Calculated properties

As2 O8 Sr1 Zn2 (P21/c) by HSE06 -> formation energy -1.80 eV per atom
Ba2 In7 Zn1 (P-4m2) by r2SCAN+rVV10, for the best-conducting or the mean polarisation (remark: above a zero of ε1 at 1.32 eV that is too damped to count) -> energy of the lowest plasmon for the best-conducting or the mean polarisation 10.62 eV